DFT results

When the Ge_C defect in niobium gold carbide (Nb₂AuC) (space group P6₃/mmc) (1 of 8 replaced) is calculated with DFT-r2SCAN, the lattice constant a is 3.229 Å, the lattice constant c is 13.73 Å, the mean distance from the doped site to its 6 nearest neighbours is 2.413 Å and the change in volume per atom is 3.581 %.
We ran DFT-r2SCAN on Ag2 Ge1 Te4 Zn1 (space group I4̄) and found that its lattice constant a is 6.361 Å and its lattice constant c is 12.08 Å.
When Ru2PtCuAl2 (space group Cmmm) is calculated with DFT-r2SCAN, the lattice constant a is 4.187 Å, the lattice constant b is 12.65 Å and the lattice constant c is 3.006 Å.
We ran r2SCAN+rVV10 on the Mo_Nb defect in 2H-niobium diselenide (space group P6₃/mmc) (1 of 8 replaced) and found that its lattice constant a is 3.448 Å, its lattice constant c is 12.95 Å, its mean distance from the doped site to its 6 nearest neighbours is 2.557 Å and its change in volume per atom is -1.183 %.
We ran DFT-r2SCAN on the As_N defect in C1 N2 O2 Y2 (space group P3̄m1) (1 of 18 replaced) and found that its lattice constant a is 3.728 Å, its lattice constant c is 8.263 Å, its mean distance from the doped site to its nearest neighbour is 1.700 Å and its change in volume per atom is 2.124 %.
We ran r2SCAN+D3(BJ) on the Sb_Hf defect in Hf2 Se4 Te2 Ti1 (space group C2/m) (1 of 6 replaced) and found that its lattice constant a is 14.62 Å, its lattice constant b is 3.763 Å, its lattice constant c is 9.086 Å, its mean distance from the doped site to its 6 nearest neighbours is 2.854 Å and its change in volume per atom is 1.391 %.
We ran r2SCAN+D3(BJ) on the Sc_Bi defect (6-fold site) in laitakarite (Bi₄Se₃) (1 of 16 replaced) and found that its lattice constant a is 4.244 Å, its lattice constant c is 40.82 Å, its mean distance from the doped site to its 6 nearest neighbours is 2.777 Å and its change in volume per atom is -0.930 %.
We ran DFT-r2SCAN on Rb2Sb2Al2O7 (space group P-3m1) and found that its lattice constant a is 5.687 Å, its lattice constant c is 8.393 Å, its density is 4.100 g/cm³, its mean distance to the nearest neighbour is 1.981 Å and its shortest distance between two atoms is 1.712 Å.
When Au₃Ag₇Sn intermetallic (space group P3m1) is calculated with DFT-r2SCAN, the lattice constant a is 5.761 Å and the lattice constant c is 7.196 Å.
We ran DFT-r2SCAN on the Br_Se defect (next to 3 Ag and 1 Cr) in strontium silver chromium selenide (SrAgCrSe₃) (space group P2₁/m) (with 8.33% bromine) and found that its lattice constant a is 7.824 Å, its lattice constant b is 3.968 Å, its lattice constant c is 9.359 Å, its mean distance from the doped site to its 4 nearest neighbours is 2.994 Å and its change in volume per atom is 2.046 %.
When S substituting for P in SrPdP (space group P63/mmc) (1 in 8) is calculated with DFT-r2SCAN, the lattice constant a is 4.148 Å, the lattice constant c is 8.847 Å, the mean distance from the doped site to its 3 nearest neighbours is 2.438 Å and the change in volume per atom is -0.320 %.
When Zr2Mo2C3 (space group R3m) is calculated with DFT-r2SCAN, the lattice constant a is 3.190 Å and the lattice constant c is 30.63 Å.
When Sr₃Mg₄Y intermetallic (space group P4/mmm) is calculated with DFT-r2SCAN, the lattice constant a is 4.063 Å and the lattice constant c is 16.59 Å.
When F4 O1 V2 (space group P1̄) is calculated with DFT-HSE06, the lattice constant a is 4.848 Å, the lattice constant b is 5.578 Å and the lattice constant c is 6.743 Å.
We ran DFT-r2SCAN on the Pb_As defect (4-fold site) in lanthanum manganese iridium arsenide (La₂MnIr₄As₃) (space group C222) (1 of 9 replaced) (remark: not the ground state) and found that its lattice constant a is 5.947 Å, its lattice constant b is 5.945 Å, its lattice constant c is 10.71 Å, its mean distance from the doped site to its 4 nearest neighbours is 2.742 Å and its change in volume per atom is 2.103 %.
We ran DFT-r2SCAN on Al1 B1 P2 (space group Pmn2₁) and found that its lattice constant a is 3.473 Å, its lattice constant b is 6.325 Å and its lattice constant c is 5.739 Å.